Li2Ag2Sn2Sb3As (Fmm2); r²SCAN (remark: doubtful: it includes the strain energy of another functional's geometry); energy relative to the composition-weighted average of LiAgSnSb2 and LiAgSnAs2 in their P-4m2 forms: 4.852 meV atom⁻¹
LiAgSnSbAs (Pmm2); r²SCAN (remark: doubtful: it includes the strain energy of another functional's geometry); energy relative to the composition-weighted average of LiAgSnSb2 and LiAgSnAs2 in their P-4m2 forms: 13.08 meV atom⁻¹